First-principles data

According to rVV10, a (100) slab of TiSi (#65) (film 3.6 angstroms in thickness) has a density of states within about 0.2 eV of the Fermi energy of 1.404 states/eV per atom. According to RPBE, PdNiGe (#129) has a density of states within about 0.2 eV of the Fermi energy of 0.180 states/eV per atom. According to r2SCAN+rVV10, a (001) slab of Cd (#139) (film 13.1 angstroms in thickness) has a density of states within about 0.2 eV of the Fermi energy of 0.430 states/eV per atom. According to DFT (PBEsol), a (11-20) film of Bi (about 9 Å thick) (remark: doubtful) has a density of states within about 0.2 eV of the Fermi energy of 0.253 states/eV per atom. At the DFT (PBEsol) level, rock-salt LaSb shows a density of states within about 0.2 eV of the Fermi energy of 0.156 states/eV per atom and a mean magnitude of the group velocity on the Fermi surface of 5.184 10⁵ m/s. At the DFT-LDA level, a slab cut parallel to the (110) plane of Fe3Ni2 (t_film ≈ 8 Å, surface ∥ parent {321}_cubic, outermost Fe → Ru) shows a density of states within about 0.2 eV of the Fermi energy of 1.304 states/eV per atom, a spin polarization ratio near the Fermi energy of -13.06 % and a maximum local spin moment of 2.496 μB. At the r2SCAN meta-GGA level, the (110) surface of MnPtSb (F-43m) (4.4 Å film) shows a density of states within about 0.2 eV of the Fermi energy of 0.696 states/eV per atom, a spin polarization ratio near the Fermi energy of 33.91 % and a maximum local spin moment of 4.231 μB. According to DFT (PBE), a (001) slab of AgAl3 (#12) (film 4.8 angstroms in thickness) has a density of states within about 0.2 eV of the Fermi energy of 0.385 states/eV per atom.